DFT results

1. Cu<sub>4</sub>Pd<sub>5</sub>W (#123), (101) facet, slab thickness = 11.0 Å: HISS vacuum work function 4.63 eV
2. ordered Mg<sub>0.6</sub>Zn<sub>0.4</sub> (#71), (100) facet, slab thickness = 6.6 Å: DFT-LDA vacuum work function 4.10 eV
3. Al<sub>5</sub>CoIr<sub>4</sub> (#123), (110) facet, slab thickness = 8.4 Å: DFT (PBEsol) vacuum work function 5.12 eV
4. GeNiTa<sub>2</sub> (#11), (001) facet, slab thickness = 13.1 Å: r2SCAN meta-GGA vacuum work function 3.92 eV
5. Co<sub>2</sub>La<sub>2</sub>Mg (#127), (100) facet, slab thickness = 10.9 Å: r2SCAN meta-GGA vacuum work function 2.12 eV
6. C<sub>2</sub>InPTi<sub>4</sub> (#187), (11-20) facet, slab thickness = 7.8 Å: r2SCAN meta-GGA vacuum work function 3.75 eV
7. InSSc<sub>2</sub>, (11-20) thin film, thickness: approx. 9 Å, indexing: ordered cell: DFT-LDA vacuum work function 2.85 eV
8. Ca2MgPt2, (100) film, about 9 Å thick, with Sr for the outermost Ca: optB88-vdW vacuum work function 2.09 eV